DFT results

MgSbSe3, ultrathin sheet / r2SCAN / ionization potential 6.32 eV
Nb2VSi6 (C222), neutral Nb-on-V antisite, 36-atom cell / PBEsol / density of states within about 0.4 eV of the Fermi level 0.358 states/eV per atom
InN (F-43m), (110) surface, 10.7 Å film / PBE / ionization potential 5.20 eV
PtNiSi2(010) surface (Pmc21, orthorhombic), thickness t = 5.9 Å / optB88-vdW / density of states within about 0.2 eV of the Fermi level 0.628 states/eV per atom
GaAl2PAs2(010) surface (Imm2, orthorhombic), thickness t = 18.0 Å / PBE+D3(BJ) / ionization potential 5.32 eV
germanium(111) surface, 10.0 Å film with H-terminated surfaces / PBE / ionization potential 4.54 eV
willemite-II Si3N4 (I-43d), Ga substituting for Si, 1 in 12 / PET-OMat-S (machine-learned potential) / substitution energy 2.67 eV
laitakarite (Bi4Se3) (R-3m, rhombohedral), neutral vacant bismuth site (next to 6 Se), supercell size: 28 atoms / PBE+D3(BJ) / calculated widest gap near the Fermi level 0.263 eV / calculated gap between filled and empty levels 0.000 eV